Computed values

amorphous InGaZnO4 with an amorphous Al2O3 overlayer, O atom (bonded to 1 Ga at 1.80 Å, 1 In at 2.07 Å and 1 Zn at 2.16 Å; 4.2 Å from the defect's centre; 5.0 Å into the amorphous InGaZnO4 from the interface) at C on O's site with added H (charge +7; 2.8 Å into the amorphous InGaZnO4 from the interface) in a stack
functional: DFT-HSE06
remark: one small model of the interface; includes a wider rearrangement of the stack; an unsure alignment; atoms move off their sites
ground-state intrinsic atomic orbital (IAO) charge on the oxygen atom: -0.93 e